DFT results

amorphous HfO2 with 6.7 OH per nm², inhibitor layer of (dimethylamino)dimethyl(3,3,3-trifluoropropyl)silane (bound by SiMe2(C2H4CF3)(NMe2) + H* → SiC5H10F3* + C2H7N), 1.19 nm² cell
functional: r²SCAN+rVV10
remark: this method missed its lab check on layers' densities and losses; one patch of a glass that a learned potential made
saturation uptake per unit area, until sites run out or further molecules gain over 0.5 eV less than the first: 1.7 molecules per nm²

pristine TiN(100), reaction Ru(tmm)(CO)3 → Ru(tmm)(CO)2* + CO* (Ru(tmm)(CO)3 = tricarbonyl(trimethylenemethane)ruthenium) at a full inhibitor layer of 1,3-dimethylimidazol-2-ylidene (bound by IMe → C5H7N2* + ½ H2; 3.4 per nm²), 1.78 nm² supercell
functional: r²SCAN+rVV10
remark: an unconfirmed saddle; its electronic state is in doubt
Bader charge of the reacting Ti atom at the transition state: 1.86 e
Bader charge of the reacting Ru atom at the transition state: 0.74 e
Bader charge of the reacting C atom at the transition state: 0.86 e